crystal, system, method, remark, "infrared intensity (per cell, field normal to the surface) [km/mol]"
amorphous SiO2 surface carrying 4.1 × 10¹⁴ OH/cm², "band of the symmetric Si-O stretch of O bonded to Mo and Si (mixed with the Si-O stretch of O bonded to Mo and Si; Mo-O stretch of O bonded to Mo and Si; one mode per cell) at the reacting site after the step O-H* + (O)2MoCl3* → (O)3MoCl2* + HCl (earlier: MoCl5 binds at O-H and loses Cl as HCl, then the grafted group loses Cl as HCl to another O-H), 1.5 nm² per periodic cell", r²SCAN+rVV10, "not checked against measurements; one small patch, and a learned potential made the glass; the product may have lower forms", 280